DFT results

At the harmonic transition-state theory on RPBE//rev-vdW-DF2 level, HCHO* → CH2* + O* on Ru(0001) at a MeCp precoverage of 1.9 nm⁻² (A = 1.59 nm²) (remark: any barrier to entering the layer is left out) shows a log₁₀ of the reaction probability per gas-surface collision at 300 °C, without blocking by the layer of -6.4.